the reaction RhI3* → RhI2* + I* on Si-terminated MnP-type RhSi(011) (axes b < a < c) / rev-vdW-DF2 / length of the breaking Rh-I bond in the transition state 3.03 angstrom / magnitude of the TS imaginary frequency with the slab atoms held fixed 17 cm⁻¹ / net Bader charge of the adsorbate at the transition state -1.11 e / ZPVE correction to the forward barrier height -0.01 eV